First-principles data

We ran GGA-PBE on hexagonal Hf5C4S (P6_3/mmc, no. 194) and found that its energy of formation is -1.06 eV/atom. We ran HSE on tetragonal KAlH4 (potassium alanate) (I4_1/a, no. 88) and found that its net moment is 0.00 μB/atom. We ran r2SCAN+rVV10 on tetragonal AgAuF4 (silver tetrafluoroaurate) (I4/mcm, no. 140) and found that its net moment is 0.00 μB/atom. We ran r²SCAN on tetragonal YbPo2 (I4/mcm, no. 140) and found that its net moment is 0.00 μB/atom. We ran r2SCAN+rVV10 on trigonal Hg3Te2Se (P3_112, no. 151) and found that its net moment is 0.00 μB/atom. We ran HSE on tetragonal LiLaS2 (I-4m2, no. 119) and found that its net moment is 0.00 μB/atom. When rhombohedral CaLa2Ni2 (R-3m, no. 166) is calculated with r²SCAN, the volume is 29.9 Å³/atom. When orthorhombic ErPdB4 (Pmma, no. 51) is calculated with r²SCAN, the volume is 10.8 Å³/atom. We ran r²SCAN on rhombohedral Li6Mg4O7 (R-3m, no. 166) and found that its shear modulus is 97 GPa and its Young's modulus is 230 GPa. When cubic Li3NpN3 (Pm-3m, no. 221) is calculated with r²SCAN, the largest atomic moment is 1.21 μB, the magnetisation is 0.00 T and the lead of parallel spins over the best other order is -63.8 meV per magnetic atom. We ran GGA-PBE on monoclinic GdB3O6 (gadolinium metaborate) (C2/c, no. 15) and found that its calculated least direct gap is 2.80 eV. We ran r2SCAN+U on tetragonal K2CrSnF6 (I4/mmm, no. 139) and found that its volume is 17.3 Å³/atom.